## near-interfacial O_i defect in the SiO2-on-4H-SiC(11-20) structure, d = 7.4 Å into 4H-SiC (interface 2), q = 0: 1 C + 1 Si bonded, q = -2: 4 Si bonded
TASK results
remark: one site in one model; shallow levels aren't counted
equilibrium defect charge at EF − EV = 0, referenced to the 4H-SiC valence band: 0.00 e
equilibrium charge state at EF = EC in 4H-SiC: -2 e